First-principles data

formula	space group	functional	DOS within ~0.4 eV of EF [states/eV per atom]
TiMo3S4Te4	P3m1	DFT (PBE)	0.369